Q: What does rev-vdW-DF2//r²SCAN+rVV10 give for the etch step *NbO + *Cl → NbOCl(g) (the Nb is an adatom, and takes Cl from the terrace) on Nb(110) with 0.8 Cl per nm² on its terrace (1.23 nm² cell) (remark: not checked against measurements; the open-shell product is less sure)?
A: The product desorption energy is 5.34 eV and the energy cost of releasing the gaseous product from its lowest adsorbed form found is 5.64 eV.

Task: estimate the HSE06 ΔSCF on r²SCAN+rVV10 geometries result for a surface C atom (bonded to 3 H, and to C of the adsorbate; 1.6 Å above the adsorbate-free surface's top heavy atom) beside reacted CO2 (turned into C2H3O2 (with CH3 from the slab, on Si)) on CH$_{3}$-terminated α-cristobalite SiO$_{2}$(101) (4.9 Si-CH$_{3}$/nm²) (adsorbed at an areal density of 0.61/nm²) (remark: its lab check passed, but had no case like this; other products may be lower).
Answer: BE(C 1s) relative to E$_{vac}$ of the surface prior to adsorption (single-line experimental calibration) 290.62 eV

Task: estimate the PBE0-D3(BJ)/SMD//B3LYP-D4 with no outer waters and a literature proton hydration energy result for the aqueous equilibrium [Y(OH)3(H2O)4] ⇌ [Y(OH)4(H2O)2]⁻ + H2O + H⁺ (remark: the same calculation in ωB97M-V/SMD missed its lab check; the method's mean absolute error on like measurements is 4.1 log units).
Answer: ionisation constant pKa at 25 °C 12.6

Task: estimate the PBE0-D3(BJ)//ωB97X-D3(BJ) result for the capture of a free electron by vapor-phase Co(OH)$_{2}$ with dissociation to Co(OH)⁻ + OH (remark: not checked against measurements).
Answer: thermodynamic threshold (T = 0 K) 3.07 eV